Computed values

amorphous In-Ga oxide (In:Ga = 1:2), Ga atom (neighbours O at 1.80, 1.86, 1.87 and 1.87 Å; nearest metal Ga at 3.13 Å; 4.53 Å from the defect) at an O vacancy (charge +1; the missing O was bonded to 3 Ga; nearest metals Ga at 1.8 Å, Ga at 2.3 Å, Ga at 2.7 Å, Ga at 2.9 Å and Ga at 3.0 Å) by HSE06 on r2SCAN geometries (remark: a learned potential made the glass; it may ionize in a larger cell; this form is never the stable one in HSE06) -> site-projected s spin magnetisation (PAW sphere) 0.006 electrons, p-orbital spin population in the atom's PAW sphere 0.004 electrons, local d spin magnetization in the PAW sphere 0.001 electrons
a-InGaZnO (In:Ga:Zn = 3:1:2), O atom (neighbours Ga at 1.84 Å (which has 4 O), Zn at 2.04 Å (5 O), In at 2.15 Å (6 O), In at 2.39 Å (5 O); 2.96 Å from the defect) at an O vacancy (charge +1; the missing O was bonded to 3 In; nearest metals In at 2.0 Å, In at 2.0 Å, In at 2.2 Å, Ga at 3.5 Å and Zn at 3.7 Å) by HSE06 on r2SCAN geometries (remark: a learned potential made the glass; this form is never the stable one in HSE06) -> site-projected s spin magnetisation (PAW sphere) 0.005 electrons, p-orbital spin population in the atom's PAW sphere 0.039 electrons
amorphous ternary oxide containing gallium and zinc in a mole ratio of 5 to 1, O atom (neighbours Ga at 1.83 Å (which has 4 O), Ga at 1.89 Å (3 O), Ga at 1.94 Å (5 O); 2.97 Å from the defect) at an O vacancy (charge +1; the missing O was bonded to 3 Ga; nearest metals Ga at 1.8 Å, Ga at 1.9 Å, Ga at 2.5 Å, Zn at 3.1 Å and Ga at 3.4 Å) by HSE06 on r2SCAN geometries (remark: a learned potential made the glass; this form is never the stable one in HSE06) -> site-projected s spin magnetisation (PAW sphere) 0.008 electrons, p-orbital spin population in the atom's PAW sphere 0.046 electrons
amorphous InGaZnO4 cooled from the melt at 3 K/ps, In atom (neighbours O at 2.02, 2.08, 2.29 and 2.53 Å; nearest metal Zn at 3.23 Å; 2.04 Å from the defect) with the most spin in its sphere at an O vacancy (charge +1; the missing O was bonded to 2 In and 1 Zn; nearest metals In at 2.0 Å, In at 2.1 Å, Zn at 2.1 Å, Ga at 2.9 Å and Zn at 3.4 Å) by HSE06 on r2SCAN geometries (remark: a learned potential made the glass; this form is never the stable one in HSE06) -> site-projected s spin magnetisation (PAW sphere) 0.124 electrons, p-orbital spin population in the atom's PAW sphere 0.061 electrons, local d spin magnetization in the PAW sphere 0.003 electrons